HSE06 hybrid DFT gives substitutional nitrogen (N_O) with additional hydrogen near the a-SiO2/a-InGaZnO4 heterointerface (1.3 Å into the amorphous InGaZnO4 from interface 1) (remark: one site in one model; the passivant doesn't stay bonded at the defect; this method missed its lab check) an isotropic N-14 hyperfine coupling of the atom with the most spin (charge state +3) of 26.2 MHz.